Simulation summary

4H-SiC(0001), with one OH on each top Si atom, surface C atom (bonded to 4 Si; 2.3 Å below the surface's top heavy atom; one of 12 alike) by r2SCAN on r2SCAN+rVV10 geometries (remark: an idealized termination) → Bader charge on C in the ground state -2.76 e, final-state partial charge on C from Bader analysis, including the charge of the core hole -2.37 e
(101) surface of α-cristobalite SiO2 with a single-silanol density of 4.9 nm⁻², C atom (in a molecule with no bond to the surface; bonded to H and 2 C; one of 5 alike) of intact adsorbed aniline, θ = 0.61 nm⁻² by r2SCAN on r2SCAN+rVV10 geometries → Bader charge on C in the ground state 0.08 e, final-state partial charge on C from Bader analysis, including the charge of the core hole -1.23 e, extra electrons in the adsorbate's Bader volumes with the core hole relative to the ground state (overestimate of charge transfer) 0.06, range of initial-state C 1s core-level shifts among like atoms (max − min) 0.31 eV